Simulation summary

Calculations on monoclinic TiSnF8 (titanium tin fluoride) (space group P2/c, monoclinic) with r²SCAN+rVV10 yield an average volume per atom of 13.1 Å^3/atom. With r²SCAN+rVV10, we obtain for hexagonal TaVH2Se4 (space group P-6m2, hexagonal) an average volume per atom of 16.1 Å^3/atom. Calculations on monoclinic KNO (space group C2/m, monoclinic) with r²SCANh yield an average volume per atom of 15.8 Å^3/atom. Calculations on CaMgRh2B2 (space group P-3m1) with r²SCAN yield an average volume per atom of 15.3 Å^3/atom.